ωB97X-D3(BJ) predicts that gaseous GaCl3(PMe3)⁺ (doublet, cation of: trichloro(trimethylphosphine)gallium) has a gallium–chlorine distance (centre to ligand) of 2.115 angstrom, a r(Ga-P) of 2.800 angstrom, a θ_Cl-Ga-Cl of 120 ° and an angle Cl-Ga-P of 88 °.
r²SCAN+rVV10 gives a parallel bilayer of MoSe2 in AbA BcB stacking (sites lettered from the bottom, anions in capitals, doped by two symmetric gates, carriers at 300 K, atoms held fixed, steps are vacuum above minus below, each extrapolated to the plane midway between the outermost atoms) (remark: this method missed its lab check) a Δφ (3×10¹³ electrons/cm²) of -15.7 mV.
r2SCAN meta-GGA gives tetragonal HfO2 (P42/nmc) with Ce on 6.25% of cation sites in a layer-by-layer filling of adjacent cation planes normal to the polar phase's b axis (no external stress, supercell composition Hf30Ce2O64) a shortest pseudocubic lattice parameter of 5.082 angstrom, a middle pseudocubic lattice parameter of 5.083 angstrom and a longest pseudocubic lattice constant of 5.221 angstrom.
r2SCAN meta-GGA gives a Ga atom (bonded to 4 O at 1.81 to 1.89 Å) in Ga-Zn-O in the amorphous phase (Ga:Zn at. ratio 2:1) (pristine, quenched model 1) (remark: such values missed their lab check; a learned potential made the glass) a ⁷¹Ga C_Q of 17.2 MHz and an EFG tensor asymmetry of 0.33.